At the r²SCAN on HSE06 geometries level, a vacancy of Si next to interstitial H in 3C-SiC (F-43m) (3C polytype, charge 0, spin 3/2, about C3v symmetry) (remark: a state with opposed spins is lower; not HSE06's ground state) shows a net spin on all the C atoms of 2.79 electrons, a net spin on all the H atoms of 0.09 electrons and a net spin on all the Si atoms of 0.12 electrons. At the r²SCAN on HSE06 geometries level, substitutional O in diamond (carbon) (net charge -1, electron spin 1/2, roughly Cs local symmetry) shows a net spin on all the C atoms of 0.91 electrons and a net spin on all the O atoms of 0.09 electrons.